WC gives the (0001) surface of Co2GaGe2 [P-3m1] (9.4 Å film) a work function of 4.67 eV.
DFT-HSE06 predicts that the (100) surface of Y2ScAu2 [P4/mbm] (11.9 Å film) (remark: doubtful: it includes the strain energy of another functional's geometry) has a surface energy of 1.30 J/m2.
DFT-HSE06 predicts that the (010) facet of MoPd₅ [Cmmm] (11.6 Å film) has a work function of 4.45 eV.
EAM (force field) predicts that Ta₂Mo [I4/mmm] has a volume of 17.1 Å³/atom.
DFT-HSE06 gives As substituting for Pd in Pd [Fm-3m] (1 in 27) a density of states within about 0.4 eV of the Fermi level of 1.188 states/eV per atom.
LAK gives the (001) facet of ordered Si₀.₅Sn₀.₅ [P4₃22] (8.9 Å film, hydrogen-capped) an ionization energy of 5.14 eV.
PET-OMat-S (machine-learned potential) gives the neutral Snᵢ defect in K₂SnSe₃ [P1̄] (36-atom cell, from the pure elements) a formation energy of 0.60 eV.
PET-OMat-S+D3(BJ) (machine-learned potential) gives the (001) facet of CaMgGe [Pnma] (12.4 Å film) a surface energy of 1.08 J/m2.
DFT-HSE06 gives the (112̄0) facet of B₄P₃As [P3m1] (6.5 Å film) a surface energy of 1.63 J/m2.
DFT-HSE06 gives the (0001) surface of Ti3Mo2 [R-3m] (13.7 Å film) (remark: doubtful: it includes the strain energy of another functional's geometry) a surface energy of 2.58 J/m2.
DFT-r2SCAN gives the Cd(Ga) defect in Ta₁₀Ga₆N [P3̄1m] (1 in 12) (remark: doubtful: the average over energy may be far from the value at the Fermi level itself, and can even change the other way) a density of states within about 0.4 eV of the Fermi level of 0.407 states/eV per atom.
DD-RSH-CAM gives CsSrSb [P4/nmm] a calculated band gap of 2.24 eV.
DFT-HSE06 predicts that Y substituting for La in T′-La2CuO4 [I4/mmm] (1 in 10) has a density of states within about 0.4 eV of the Fermi level of 0.092 states/eV per atom.
DFT-r2SCAN predicts that a slab model of the (112̄0) surface of InAl₂NAs₂ (about 8 Å thick (on the ordered crystal's own axes), with Sb for the outermost As) has an electron affinity of 4.09 eV.
HSE12s gives the (100) facet of Cs₃TaO₄ [I4̄2m] (9.2 Å film) an ionization energy of 5.37 eV.
DFT-r2SCAN predicts that the neutral Liᵢ defect in RbLiHgF₆ [P312] (27-atom cell, from the pure elements) has a formation energy of -6.52 eV.